C₅Si₃TaTi [P3m1] by PBEsol → elastic stiffness coefficient c33 366.3 GPa, elastic stiffness coefficient c44 51.00 GPa, ν_VRH 0.309, longitudinal wave speed c_L in a polycrystal 7.714 km s⁻¹, transverse elastic wave velocity in the polycrystal 4.055 km s⁻¹, Θ_D (elastic) 596.6 K
Ir₂Mo₅Ta [P-4m2] by PBEsol → elastic stiffness coefficient c33 526.5 GPa, elastic stiffness coefficient c44 87.21 GPa, ν_VRH 0.321, longitudinal wave speed c_L in a polycrystal 5.686 km s⁻¹, transverse elastic wave velocity in the polycrystal 2.922 km s⁻¹, Θ_D (elastic) 392.1 K
LaMgAg [I4/mmm] by PBEsol → elastic stiffness coefficient c33 54.09 GPa, elastic stiffness coefficient c44 8.50 GPa, direction-averaged ω_p 3.506 eV, intraband plasma energy for polarisation parallel to the basal plane 3.645 eV, unscreened plasma frequency along c 3.211 eV, directionally averaged resistivity–mean free path product 16.38 10⁻¹⁶ Ω m²
ordered Ti₁.₅Zr₁.₅Au [R32] by PBEsol → elastic stiffness coefficient c33 211.7 GPa, elastic stiffness coefficient c44 76.62 GPa, ν_VRH 0.292, longitudinal wave speed c_L in a polycrystal 4.956 km s⁻¹, transverse elastic wave velocity in the polycrystal 2.686 km s⁻¹, Θ_D (elastic) 339.5 K
HgAlSF [P3m1] by rVV10 → elastic stiffness coefficient c33 25.02 GPa, elastic stiffness coefficient c44 3.89 GPa, ν_VRH 0.295
Cl₆CsInK₂ [R3] by PBEsol → elastic stiffness coefficient c33 18.10 GPa, elastic stiffness coefficient c44 6.79 GPa, ν_VRH 0.351, longitudinal wave speed c_L in a polycrystal 2.932 km s⁻¹, transverse elastic wave velocity in the polycrystal 1.406 km s⁻¹, Θ_D (elastic) 145.5 K
HgSeSn [P3m1] by r2SCAN → elastic stiffness coefficient c33 20.25 GPa, elastic stiffness coefficient c44 9.12 GPa, ν_VRH 0.344, longitudinal wave speed c_L in a polycrystal 2.139 km s⁻¹, transverse elastic wave velocity in the polycrystal 1.043 km s⁻¹, Θ_D (elastic) 113.4 K
Ni₂Sc₂Te [P-6m2] by r2SCAN → elastic stiffness coefficient c33 136.9 GPa, elastic stiffness coefficient c44 2.58 GPa, ν_VRH 0.454
CaO₆SnW [P312] by PBEsol → elastic stiffness coefficient c33 100.3 GPa, elastic stiffness coefficient c44 39.69 GPa, ν_VRH 0.301, longitudinal wave speed c_L in a polycrystal 5.169 km s⁻¹, transverse elastic wave velocity in the polycrystal 2.757 km s⁻¹, Θ_D (elastic) 387.0 K
Hf2SSeTe2 [P3m1] by rVV10 → elastic stiffness coefficient c33 41.54 GPa, elastic stiffness coefficient c44 11.03 GPa, ν_VRH 0.241
Al₂VZr [P4/mmm] by PBEsol → elastic stiffness coefficient c33 159.5 GPa, elastic stiffness coefficient c44 117.7 GPa, direction-averaged ω_p 4.678 eV, intraband plasma energy for polarisation parallel to the basal plane 4.613 eV, unscreened plasma frequency along c 4.805 eV, directionally averaged resistivity–mean free path product 11.03 10⁻¹⁶ Ω m²
Au₅GeSb [P4/mmm] by PBEsol → elastic stiffness coefficient c33 163.8 GPa, elastic stiffness coefficient c44 30.03 GPa, ν_VRH 0.425, longitudinal wave speed c_L in a polycrystal 3.175 km s⁻¹, transverse elastic wave velocity in the polycrystal 1.148 km s⁻¹, Θ_D (elastic) 145.6 K
Sc3In4Si2 [P-62m] by PBEsol → elastic stiffness coefficient c33 110.7 GPa, elastic stiffness coefficient c44 30.74 GPa, ν_VRH 0.347, longitudinal wave speed c_L in a polycrystal 4.402 km s⁻¹, transverse elastic wave velocity in the polycrystal 2.131 km s⁻¹, Θ_D (elastic) 260.4 K
H₆IrKPb [P3m1] by PBEsol → elastic stiffness coefficient c33 18.64 GPa, elastic stiffness coefficient c44 4.35 GPa, ν_VRH 0.284, longitudinal wave speed c_L in a polycrystal 2.209 km s⁻¹, transverse elastic wave velocity in the polycrystal 1.212 km s⁻¹, Θ_D (elastic) 171.8 K
Ti4SnS5Se5 [P3m1] by rVV10 → elastic stiffness coefficient c33 39.44 GPa, elastic stiffness coefficient c44 9.90 GPa, ν_VRH 0.262
CoGe₂Si₂Zr [R3m] by PBEsol → elastic stiffness coefficient c33 291.8 GPa, elastic stiffness coefficient c44 106.0 GPa, direction-averaged ω_p 3.857 eV, intraband plasma energy for polarisation parallel to the basal plane 3.604 eV, unscreened plasma frequency along c 4.319 eV, directionally averaged resistivity–mean free path product 19.54 10⁻¹⁶ Ω m²